First-principles data

diamond cubic Si (space group Fd-3m), Au–Sn complex (Au_Si–Sn_Si), charge 0, spin 1/2, about Cs symmetry, nucleus: Au with 3 Si at 2.36 to 2.40 Å and 1 Sn at 2.67 Å, part of the defect, 2.4 Å from the atom with the most spin | r2SCAN on HSE06 geometries (remark: transition-metal guests' couplings missed their lab check; the orbital term is left out, and may be large) | isotropic part of the ¹⁹⁷Au hyperfine tensor -31.6 MHz | ¹⁹⁷Au hyperfine anisotropy parameter (A_∥ − a_iso)/2 18.3 MHz
(2×2)-O/Ru(0001) (0.25 ML, hcp hollow), F atom (bonded to C, and to Ru of the surface) of intact adsorbed CH2F2, θ = 0.99 nm⁻² | r2SCAN+rVV10 | length of the F–C bond 1.41 Å | adsorbate–substrate bond distance d(F–Ru) 2.38 Å | height along the surface normal, measured from the adsorbate-free slab's topmost heavy atom 1.2 Å
alpha-Al2O3 (space group R-3c), Si–Y complex (Si_Al–Y_Al), charge 0, spin 1/2, about C3 symmetry, nucleus: O with 1 Si at 1.71 Å and 3 Al at 1.90 to 2.11 Å, 1.71 Å from the atom with the most spin, mean of 3 alike | DD-PBE0 on HSE06 geometries (remark: this charge is never the stable one; the sign means little, as η is near 1) | nuclear quadrupole coupling constant of ¹⁷O -3.35 MHz
α-Ga2O3 (space group R-3c), Zn on Ga's site, charge +1, 2 unpaired electrons, no free-carrier scattering, 1e20 defects/cm³ | PBEsol (partly with r2SCAN force constants) + T-matrix and Boltzmann transport (remark: the same calculation in r2SCAN missed its lab check on dopants that give free carriers; the defect's scattering is probably a little low; leaves out scattering by the defect's spin or reorientation; the change in the bonds probably reaches beyond the atoms calculated; sensitive to a small gap between the defect's levels) | average phonon-defect scattering rate at 1.5 THz 1.5 ns⁻¹ | average phonon-defect scattering rate at 2 THz 4.7 ns⁻¹ | average phonon-defect scattering rate at 3 THz 49 ns⁻¹ | average phonon-defect scattering rate at 4 THz 59 ns⁻¹ | average phonon-defect scattering rate at 6 THz 54 ns⁻¹ | average phonon-defect scattering rate at 8 THz 120 ns⁻¹